Calculated properties

formula	space group	system	functional	remark	result
gamma-germanium nitride	-	sulfur dopant on a nitrogen site, on 1 of 16 sublattice sites	MACE-MPA-0 (machine-learned potential)	-	substitution energy E_sub 2.23 eV
triclinic GeO₈Si₂Sn	P1, No. 1	-	DFT (PBEsol)	doubtful	hole effective mass (harmonic mean over directions) 3.195 m_e